First-principles data

| crystal | symmetry | functional | result |
|---|---|---|---|
| IrB | I41md | GGA-PBEsol | ρ_0λ along c 12.42 10⁻¹⁶ Ω m² |
| ordered ZnTe0.75Se0.25 | Amm2 | LDA | theoretical VBM–CBM gap 0.69 eV |